DFT results

1. CoSn4 (No. 142): SevenNet-l3i5 (machine-learned potential) mean atomic volume 22.7 Å³ per atom
2. ordered Cd0.5Hg0.5Te0.5S0.5 (No. 9): Stillinger-Weber (force field) mean atomic volume 29.0 Å³ per atom
3. Rb2PdH2 (I4/mmm): MACE-MPA-0 (machine-learned potential) mean atomic volume 23.9 Å³ per atom
4. VMn5Ga4 (No. 123): PET-OMat-S (machine-learned potential) mean atomic volume 13.2 Å³ per atom
5. SrZnInGa2 (No. 5): PET-MAD-S 1.6 (machine-learned potential) mean atomic volume 22.1 Å³ per atom
6. ordered SrTa0.5Nb0.5O3 (No. 225): DFT (LDA) mean atomic volume 12.9 Å³ per atom
7. Na3CrSiCO7 (P21/m): HISS mean atomic volume 11.4 Å³ per atom
8. MnFe2PdNi2 (No. 123): DFT-r2SCAN mean atomic volume 12.4 Å³ per atom
9. ordered CsAuI1.75Br1.25 (No. 35): PET-MAD-S 1.6 (machine-learned potential) mean atomic volume 38.8 Å³ per atom
10. GaO (No. 71): DFT-HSE06 mean atomic volume 13.5 Å³ per atom
11. Ca5Zn4Ge (No. 123): DFT-PBEsol mean atomic volume 23.3 Å³ per atom
12. Mg2CrFeAl2O8 (No. 44): DFT-r2SCAN (remark: not the ground state) mean atomic volume 9.9 Å³ per atom
13. Sr2Ag2In (P4/mbm): PET-MAD-S 1.6 (machine-learned potential) mean atomic volume 29.0 Å³ per atom
14. ordered MnCo4Al0.5In2.5 (No. 10): SevenNet-0 (machine-learned potential) mean atomic volume 13.9 Å³ per atom
15. ZrFe2OsB2 (Cmmm): MS-B86bl mean atomic volume 11.4 Å³ per atom
16. Zr2TaS6 (No. 12): rVV10 mean atomic volume 21.9 Å³ per atom